| compound | symmetry | system | theory | result |
|---|---|---|---|---|
| Mg2SnGeO6 | R3 | - | HSE06@PBE | calculated width of the largest electronic gap close to EF 4.593 eV; calculated E_LUMO − E_HOMO 4.593 eV |
| L11 PtCu(112̄0) | No. 166 | 9.6-Å-thick slab | AM05 | vacuum work function 4.88 eV |